Simulation summary

According to DFT (PBEsol), La2CeO5 (space group R-3m) (temperature: 300) has a share of the heat-carrying phonons' scattering that is by four-phonon collisions at 300 K by the Boltzmann equation in PBEsol of 11 % and a free path beyond which half of the heat is carried at 300 K by the Boltzmann equation in PBEsol of 12.2 nm.